Simulation summary

β-Si3N4 (0001) with surface densities of 6.0 nm⁻² for NH2 and 6.0 nm⁻² for NH, N atom (in C2H7AlN; bonded to 2 H and Al; accepting 3 H bonds from N) of the adsorbed product of the step N-AlEt2* + NH3 → N-AlEt(NH2)* + C2H6 (earlier: AlEt3 monomer binds at N-H and loses Et as C2H6), surface concentration Γ = 0.67 nm⁻² by r2SCAN ΔSCF on r2SCAN+rVV10 geometries (remark: its lab check passed, but had no case like this; the product may have lower forms) => N 1s XPS peak position on a binding-energy scale zeroed at the adsorbate-free surface's vacuum level and calibrated with one measured line 401.72 eV, N 1s core-level shift with respect to the substrate line 1.30 eV, N 1s initial-state shift vs. the substrate line 0.32 eV, final-state contribution to the N 1s core-level shift relative to the substrate peak 0.98 eV
SiO2 (amorphous, Si-CH3 coverage 4.1 nm⁻²), N atom (in a molecule with no bond to the surface; bonded to 2 H and C; donating an H bond to O) of intact adsorbed (3-aminopropyl)triethoxysilane, surface concentration Γ = 0.69 nm⁻² by HSE06 ΔSCF on r2SCAN+rVV10 geometries (remark: its lab check passed, but had no case like this; one small patch, and a learned potential made the glass) => N 1s XPS peak position on a binding-energy scale zeroed at the adsorbate-free surface's vacuum level and calibrated with one measured line 403.36 eV